hydroxylated α-Al2O3(0001) with 15.3 bridging OH/nm², reaction O-AlMe2* + O3 → O-AlMe(OOOMe)* (oxidant's insertion; following O-H* + AlMe3 → O-AlMe2* + CH4; the grafted Al is bonded to one O and one OH of the surface), surface cell area 1.37 nm² / r2SCAN+rVV10 / Al–O distance for the bond formed in the reaction, in the product: 1.82 Å / C–O distance for the bond formed in the reaction, in the product: 1.42 Å